Computed values

compound & space group & case & method & remark & result \\
\hline
thorianite (ThO2) & - & (110) facet, terminated by a half layer of ThO2 over ThO2, from the bulk band edges & HSE06 & - & electron affinity 0.04 eV \\
Ruddlesden-Popper Ba2ZrO4 & I4/mmm & - & r²SCAN & - & enthalpy of formation -3.38 eV/atom \\
CaInAlS4 & Cmcm & (010) surface, ending in 2 S over InAl, from the bulk band edges & HSE06 & - & ionization potential (IP) 7.49 eV \\
huntite CaMg3(CO3)4 & - & substitutional aluminum impurity at the magnesium site & HSE06 & - & transition level ε(3-/2-) measured from the VBM 6.33 eV; transition level ε(3-/2-) measured down from the CBM 0.70 eV \\
Cu2GaBS4 & #82 & substitutional silicon impurity at the gallium site & r2SCAN with HSE06 band edges & - & zero-phonon line for hole capture in charge state -1 2.01 eV; dFC (hole capture, initial charge state -1) 0.55 eV; luminescence peak if a centre of charge -1 captures a hole radiatively 1.46 eV; emission FWHM at 300 K for hole capture in charge state -1 0.42 eV \\
tetragonal Fe3B & #82 & (100) facet, terminated by Fe over B & r²SCAN & - & atom-projected moment m of the Fe atoms closest to the surface 2.60 μ_B \\
cubic spinel ZnGa2O4 & - & vacant gallium site & r2SCAN with HSE06 band edges & - & emission FWHM at 300 K for electron capture in charge state -2 0.64 eV \\
La2FeCoSi2 & #115 & (001) facet, terminated by La over Si & r²SCAN & - & specific surface energy 0.38 J/m^2 \\
beta-Zn2P2O7 & - & oxygen interstitial, optimal growth conditions for forming the defect & r2SCAN with HSE06 band edges & further charges may be stable & formation energy (charge 0, Fermi level at VBM) 3.00 eV; formation energy (charge -1, Fermi level at VBM) 5.28 eV; formation energy (charge -2, Fermi level at VBM) 7.57 eV \\
Ba7Ca2Mn3Cr2O20 & #12 & (001) facet, terminated by O over a half layer of Ba and Cr & r2SCAN+U & - & atom-projected moment m of the Cr atoms closest to the surface 0.75 μ_B; atom-projected moment m of the Mn atoms closest to the surface 2.51 μ_B \\
ZnO & - & vacancy-assisted diffusion of substitutional nitrogen on oxygen sites, wurtzite, q = +1 & r²SCAN & this method missed its lab check & migration energy barrier Em within the (0 0 1) plane 1.49 eV \\
Cs3In2Br9 & #194 & (10-11) facet, terminated by Br (out of CsBr) over Cs (out of CsBr) and Cs2Br6, from the bulk band edges & HSE06 & - & ionization potential (IP) 6.93 eV \\
Te & #166 & - & r2SCAN+rVV10 & - & monolayer ionization energy 5.24 eV; monolayer electron affinity 4.39 eV; layer thickness d (between outermost atomic centres) 3.62 Å; strain ε of the layer when freed from the bulk 0.0 %; d_interlayer (bulk) 6.74 Å; shortest interlayer contact distance d_min 3.92 Å \\
La3BO3N2 & #62 & vacant boron site & r2SCAN with HSE06 band edges & - & transition level ε(2+/3+) measured from the VBM 0.78 eV; transition level ε(2+/3+) measured down from the CBM 1.37 eV; transition level ε(1+/2+) measured from the VBM 1.13 eV; transition level ε(1+/2+) measured down from the CBM 1.02 eV; transition level ε(0/1+) measured from the VBM 1.49 eV; transition level ε(0/1+) measured down from the CBM 0.66 eV \\
Ga2SiSe & I-42d & Se vacancy & HSE06 & further charges may be stable & transition level ε(0/2+) measured from the VBM 0.63 eV; transition level ε(0/2+) measured down from the CBM 1.12 eV; transition level ε(2-/0) measured from the VBM 1.23 eV; transition level ε(2-/0) measured down from the CBM 0.52 eV \\
cubic spinel ZnIn2S4 & - & substitutional fluorine impurity at the sulfur site & r2SCAN with HSE06 band edges & - & transition level ε(0/1+) measured from the VBM 2.35 eV; transition level ε(0/1+) measured down from the CBM 0.01 eV \\